With HSE06@PBE, we obtain for Cd3SO6 (space group P2_1/m, #11) a calculated min. direct gap of 1.622 eV.
With PBEsol, we obtain for NbP (space group I4_1md, #109) (ε_biax = +0.75% in the (110) plane) an E_strain of 2.273 meV/atom and a mean biaxial stress (tension positive) of 3.340 GPa.
With PBE, we obtain for SnReS4 (space group P3m1, #156) (remark: doubtful: it includes the strain energy of another functional's geometry) a formation energy per atom of -0.16 eV per atom.
With PBE+D4, we obtain for Mg4As2S (space group P4/mmm, #123) a near-Fermi-level density of states (DOS, window half-width ≈ 0.2 eV) of 0.375 states/eV per atom.